DFT results

## La2Pd2ZnSn (space group No. 7)
vdW-DF results
average DOS within approximately ±0.4 eV of the Fermi level: 0.693 states/eV per atom

## Pb3Cd3STe5 (space group No. 47)
WC results
average DOS within approximately ±0.4 eV of the Fermi level: 0.176 states/eV per atom

## Ba2Ni5Ge4 (space group C2/m)
DFT-PBEsol results
average DOS within approximately ±0.4 eV of the Fermi level: 0.591 states/eV per atom

## NbMo3S8 (space group No. 25)
MS2 results
average DOS within approximately ±0.4 eV of the Fermi level: 0.226 states/eV per atom

## Sn8C7Ge (space group No. 156), +1.6% isotropic strain within the (0001) plane
DFT-r2SCAN results
average DOS within approximately ±0.4 eV of the Fermi level: 0.104 states/eV per atom

## Hf3As4 (space group No. 220)
MS2 results
average DOS within approximately ±0.4 eV of the Fermi level: 0.188 states/eV per atom

## CaSnCdO3 (space group No. 99), in the unit cell of CaSnZnO3
DFT-r2SCAN results
average DOS within approximately ±0.4 eV of the Fermi level: 0.076 states/eV per atom

## PbHfCl6 (space group No. 51)
DFT (LDA) results
remark: doubtful
average DOS within approximately ±0.4 eV of the Fermi level: 0.275 states/eV per atom

## InGaSeTe (space group No. 8), -0.5% isotropic strain within the (100) plane
MS2 results
average DOS within approximately ±0.4 eV of the Fermi level: 0.397 states/eV per atom

## PdSe2 (space group No. 205)
DFT-PBEsol results
average DOS within approximately ±0.4 eV of the Fermi level: 0.583 states/eV per atom

## Cr3P (space group No. 82), +1.5% isotropic strain within the (001) plane
DFT (LDA) results
remark: doubtful: the average over energy may be far from the value at the Fermi level itself, and can even change the other way
average DOS within approximately ±0.4 eV of the Fermi level: 1.029 states/eV per atom

## HfZrN2 (space group C2/m), R-3m order
LAK results
average DOS within approximately ±0.4 eV of the Fermi level: 0.293 states/eV per atom

## MnFePt2 (space group No. 123)
DFT-PBEsol results
average DOS within approximately ±0.4 eV of the Fermi level: 0.793 states/eV per atom
largest on-site spin moment: 3.343 μB

## Si8C5Ge3 (space group No. 8), -2.4% uniaxial strain parallel to [001]
DFT-r2SCAN results
average DOS within approximately ±0.4 eV of the Fermi level: 0.072 states/eV per atom
elastic strain energy: 6.336 meV per atom
tension-positive uniaxial stress: -6.375 GPa

## Hf2Ti6CN3 (space group No. 12), -3% uniaxial strain parallel to [100]
DFT-r2SCAN results
average DOS within approximately ±0.4 eV of the Fermi level: 0.483 states/eV per atom
elastic strain energy: 7.971 meV per atom
tension-positive uniaxial stress: -6.612 GPa

## Hf3NbO8 (space group No. 121), -0.5% uniaxial strain parallel to [001]
DFT-PBE results
remark: doubtful: the average over energy may be far from the value at the Fermi level itself, and can even change the other way
average DOS within approximately ±0.4 eV of the Fermi level: 0.340 states/eV per atom

## Nb2CN (space group C2/m), -4.5% biaxial strain in the (001) plane, other dimensions held
DFT-PBE results
average DOS within approximately ±0.4 eV of the Fermi level: 0.388 states/eV per atom
elastic strain energy: 117.2 meV per atom
direction-averaged in-plane stress σip (positive for tension): -42.34 GPa

## As2AlB3N6 (space group No. 156), P = 1 GPa
r²SCAN+D4 results
average DOS within approximately ±0.4 eV of the Fermi level: 0.174 states/eV per atom

## W2TiSnS8 (space group No. 187)
rev-vdW-DF2 results
average DOS within approximately ±0.4 eV of the Fermi level: 0.226 states/eV per atom

## WSTe (space group No. 6), -3% uniaxial strain parallel to [010]
optB88-vdW results
average DOS within approximately ±0.4 eV of the Fermi level: 0.308 states/eV per atom

## TaW3S7Se (space group No. 156), +1.5% isotropic strain within the (0001) plane
rev-vdW-DF2 results
average DOS within approximately ±0.4 eV of the Fermi level: 0.179 states/eV per atom
elastic strain energy: 7.317 meV per atom
direction-averaged in-plane stress σip (positive for tension): 4.004 GPa

## Ga2NP (space group No. 8)
DFT (LDA) results
average DOS within approximately ±0.4 eV of the Fermi level: 0.019 states/eV per atom

## Ru5Rh (space group No. 164)
AM05 results
average DOS within approximately ±0.4 eV of the Fermi level: 0.889 states/eV per atom

## TaWC2 (space group No. 12)
DFT-r2SCAN results
average DOS within approximately ±0.4 eV of the Fermi level: 0.367 states/eV per atom